DFT results

We ran LAK on In4BP5 (Cm) (remark: doubtful: it includes the strain energy of another functional's geometry) and found that its E_f is -0.3 eV/atom. We ran PET-OMat-S (machine-learned potential) on ScIn2Al2N5 (C2/m) and found that its E_f is -0.6 eV/atom. We ran LDA on Pb2SSe (P4/nmm) (remark: doubtful: it includes the strain energy of another functional's geometry) and found that its E_f is -0.5 eV/atom. We ran MACE-MPA-0 (machine-learned potential) on MoPtS3Se (Pm) (remark: doubtful: it includes the strain energy of another functional's geometry) and found that its E_f is -0.2 eV/atom. We ran r²SCAN+D3(BJ) on Cs2Cu2Br3Cl3 (Fmm2) (remark: doubtful: it includes the strain energy of another functional's geometry) and found that its E_f is -1.4 eV/atom. When CaCr2O4 (Imma) is calculated with PBEsol, the E_f is -2.3 eV/atom. In experiments on CaCr2O4 (phase not stated), the formation enthalpy is -1830 kJ/mol (298 K). When PbSi5C6 (P31m) is calculated with PBE+D3(BJ), the E_f is 0.0 eV/atom. When Mn2O3 (Cmcm) is calculated with PBE (remark: doubtful: it includes the strain energy of another functional's geometry), the E_f is -1.6 eV/atom. Experimentally, Mn2O3 (cubic, Ia-3) has a formation enthalpy of -971.1 kJ/mol (293 K).